Simulation summary

Q: What does r²SCAN on an unrelaxed geometry taken from a crystal give for gaseous Fe(C15H23Si2)2 (C15H23Si2 has SMILES C[Si](C)(C)c1cc([Si](C)(C)C)[c-]2ccccc12) (from the crystal with space group P21/c, 4 formula units per primitive cell)?
A: The ΔE(S = 0 → S = 1) is 83 kJ/mol and the ΔE(S = 0 → S = 2) is 136 kJ/mol.